Calculations on polar orthorhombic (Pca21) ZrO2 with Lu on 12.5% of the cation sites and Ta on 12.5% of the cation sites (stress-free, one quasi-random Zr24Lu4Ta4O64 cell, uniform polarization reversal with the polar and spacer layers swapping roles) with DFT (LDA) (remark: not checked against measurements) yield a reaction energy of polarization switching, E<sub>final</sub> − E<sub>initial</sub>, without dopant rearrangement of -3.9 meV per formula unit and a switched charge density along c divided by two (P<sub>s</sub>) of 56.5 μC/cm².